Simulation summary

When a randomly substituted solid solution of ZnSiAsP [#122] is calculated with HSE06, the calculated band gap is 1.78 eV.

We ran r²SCAN on the (101) surface plane of ScLaGe [#139] (top layer Sc, then La and, on the other side, top layer La, then Ge) and found that its average surface energy is 1.26 J m-2 and its half the trace of the mean surface stress tensor (tensile positive) is 1.3 N/m.

We ran r2SCAN with HSE06 band edges on Vac_Si in orthorhombic iron disilicide (at (x, y, z) = (0.13, 0.23, 0.45), Wyckoff 16g) (remark: further charges may be stable) and found that its ZPL energy for electron capture by the -1 charge state is 0.91 eV, its structural relaxation energy after a defect of charge -1 captures an electron is 0.11 eV, its PL peak position for radiative electron capture by the -1 charge state is 0.80 eV and its full width at half maximum of the emission band at room temperature for electron capture at charge -1 is 0.18 eV.

When the (100) surface plane of WAlO4 [#65] (top layer O, then AlWO2, from the bulk band edges) is calculated with HSE06, the electron affinity χ is 5.61 eV.

We ran r2SCAN with HSE06 band edges on Vac_Cu in CuLaTeS [#14] (at the allowed chemical potentials that minimize its formation energy) and found that its defect formation energy with EF halfway between the VBM and CBM is 0.06 eV.

We ran r2SCAN with HSE06 band edges on Pr_Ca in AlCa3N3 [#14] (at (0.08, 0.14, 0.15), Wyckoff 4e, for the growth condition that minimizes the defect's E_f) (remark: further charges may be stable) and found that its defect formation energy with EF halfway between the VBM and CBM is 0.40 eV.

When Co_Zn in AlZn2CuSe4 [#121] (at the allowed chemical potentials that minimize its formation energy) is calculated with r2SCAN with HSE06 band edges, the defect formation energy with EF halfway between the VBM and CBM is -0.08 eV.

When the (101) surface plane of Pd2CaGe2 [#139] (top layer Ca, then Pd and, on the other side, top layer Pd, then Ge) is calculated with r²SCAN, the average surface energy is 1.08 J m-2 and the half the trace of the mean surface stress tensor (tensile positive) is 0.5 N/m.

We ran r²SCAN on Sc6As5Te [C2/m] and found that its electronic density of states N(EF) with SO coupling is 0.20 per eV per atom.

We ran r²SCAN on the (110) surface plane of rocksalt scandium arsenide (top layer half a layer of ScAs, then ScAs) and found that its displacement of surface scandium atoms away from the middle of the slab is -0.28 angstrom and its displacement of surface arsenic atoms away from the middle of the slab is 0.02 angstrom.

When Vac_Al in ordered In0.75Al0.25N [#8] is calculated with r2SCAN with HSE06 band edges (remark: further charges may be stable), the (+/3+) CTL above the VBM is 0.53 eV, the (+/3+) CTL below the CBM is 0.88 eV, the (-/+) CTL above the VBM is 1.35 eV and the (-/+) CTL below the CBM is 0.06 eV.

We ran r2SCAN+rVV10 with HSE06 band edges on Rb vacancy in Rb2YScTe4 [P2/m] (site 1a at 0 0 0) (remark: further charges may be stable) and found that its unpaired electron count at charge 0 is 1 and its unpaired electron count at charge -1 is 0.00.

When the P_Te-N_Te associate in ZnTe (zinc telluride) [#216] is calculated with HSE06 (remark: the host may rearrange around N_Te–P_Te(+2)), the association energy for N_Te⁻ + P_Te⁻ + 4 h⁺ → (N_Te-P_Te)²⁺ (positive = bound) is 1.04 eV.

We ran r²SCAN on the Cr–Ti antisite pair in TiCr2Ag2Se6 [#162] (charge: 0) and found that its energy required to interchange two atoms on nearby lattice sites is 0.00 eV.

When Ge_Sb in YPtSb (yttrium platinum antimonide) [#216] (at the allowed chemical potentials that minimize its formation energy) is calculated with r2SCAN with HSE06 band edges, the E_f(q = 0, EF = E_VBM) is 0.47 eV and the E_f(q = -1, EF = E_VBM) is 0.48 eV.

When Vac_Te in Bi4GeTe7 [#164] (crystallographic site 2d, x/a = 1/3, y/b = 2/3, z/c = 0.65) is calculated with HSE06 (remark: further charges may be stable), the (0/2+) CTL above the VBM is 0.55 eV, the (0/2+) CTL below the CBM is 0.40 eV, the (2-/0) CTL above the VBM is 0.72 eV and the (2-/0) CTL below the CBM is 0.23 eV.